DFT results

α-quartz SiO$_2$, Si-site Tc (Tc$_{Si}$), spin-polarized, total moment 1 μB at charge state +2 and 2 μB at charge state +1
functional: r2SCAN meta-GGA
remark: such values missed their lab check
1D effective phonon energy ħΩ, charge +2, +2/+1 CCD: 34 meV
Franck–Condon relaxation energy in charge state +1 after a vertical transition from charge state +2: 1.12 eV
Huang–Rhys S of the final charge state +1 after a vertical transition at the geometry of charge state +2: 23
1D effective phonon energy ħΩ, charge +1, +2/+1 CCD: 39 meV
luminescence band width at 0 K for capture of an electron by the defect with charge +2: 0.62 eV

indium gallium zinc oxide (InGaZnO$_4$) [P2/m, no. 10], Ga-site Sn paired with an interstitial F atom (Sn$_{Ga}$–F$_{i}$), cation-ordered cell, M = 1 μB at charge +1, M = 0 μB at charge 0
functional: r2SCAN meta-GGA
remark: one charge would lose its carrier to a band; such values missed their lab check
1D effective phonon energy ħΩ, charge +1, +1/0 CCD: 17 meV
Franck–Condon relaxation energy in charge state 0 after a vertical transition from charge state +1: 1.50 eV
Huang–Rhys S of the final charge state 0 after a vertical transition at the geometry of charge state +1: 53
1D effective phonon energy ħΩ, charge 0, +1/0 CCD: 25 meV

cubic Sc2O3 [Ia-3], Mg on Sc's site, on the Sc site with 6 O neighbours at a mean 2.12 Å, net spin 1 μB at charge 0 and 0 μB at charge -1, in a metastable form at charge 0
functional: HSE06 hybrid DFT
remark: the same atoms are lower as another defect; such values missed their lab check
1D effective phonon energy ħΩ, charge 0, 0/-1 CCD: 40 meV
Franck–Condon relaxation energy in charge state -1 after a vertical transition from charge state 0: 1.44 eV
Huang–Rhys S of the final charge state -1 after a vertical transition at the geometry of charge state 0: 26
1D effective phonon energy ħΩ, charge -1, 0/-1 CCD: 51 meV
luminescence band width at 0 K for capture of an electron by the defect with charge 0: 0.67 eV

beta-Si$_3$N$_4$, Si-site B paired with Si-site C (B$_{Si}$–C$_{Si}$), N↑ − N↓ equivalent to 2 μB at q = +1 and 1 μB at q = 0, higher-lying local minimum at q = 0
functional: r2SCAN meta-GGA
remark: such values missed their lab check
1D effective phonon energy ħΩ, charge +1, +1/0 CCD: 54 meV
Franck–Condon relaxation energy in charge state 0 after a vertical transition from charge state +1: 0.92 eV
Huang–Rhys S of the final charge state 0 after a vertical transition at the geometry of charge state +1: 14
1D effective phonon energy ħΩ, charge 0, +1/0 CCD: 59 meV
luminescence band width at 0 K for capture of an electron by the defect with charge +1: 0.63 eV

diamond cubic Si [Fd-3m], Zn on Si's site next to interstitial F, net spin 1 μB at charge 0 and 0 μB at charge -1
functional: r2SCAN meta-GGA
remark: such values missed their lab check
1D effective phonon energy ħΩ, charge 0, 0/-1 CCD: 21 meV
Franck–Condon relaxation energy in charge state -1 after a vertical transition from charge state 0: 0.13 eV
Huang–Rhys S of the final charge state -1 after a vertical transition at the geometry of charge state 0: 5.3
1D effective phonon energy ħΩ, charge -1, 0/-1 CCD: 25 meV
luminescence band width at 0 K for capture of an electron by the defect with charge 0: 0.14 eV

monoclinic ZrO$_2$ [P2$_1$/c, no. 14], Zr-site Ga (Ga$_{Zr}$), N↑ − N↓ equivalent to 2 μB at q = +1 and 1 μB at q = 0, higher-lying local minimum at q = 0
functional: HSE06 hybrid DFT
remark: the same atoms are lower as another defect; such values missed their lab check
1D effective phonon energy ħΩ, charge +1, +1/0 CCD: 28 meV
Franck–Condon relaxation energy in charge state 0 after a vertical transition from charge state +1: 1.40 eV
Huang–Rhys S of the final charge state 0 after a vertical transition at the geometry of charge state +1: 42
1D effective phonon energy ħΩ, charge 0, +1/0 CCD: 29 meV
luminescence band width at 0 K for capture of an electron by the defect with charge +1: 0.49 eV

monoclinic HfO$_2$, Hf-site W paired with the Hf vacancy (W$_{Hf}$–V$_{Hf}$), spin-polarized, total moment 0 μB at charge state 0 and 1 μB at charge state -1
functional: DD-r²SCAN
remark: one charge is never the lowest (negative U); one vibration describes it poorly; such values missed their lab check
1D effective phonon energy ħΩ, charge 0, 0/-1 CCD: 60 meV
Huang–Rhys S of the final charge state -1 after a vertical transition at the geometry of charge state 0: 95
1D effective phonon energy ħΩ, charge -1, 0/-1 CCD: 33 meV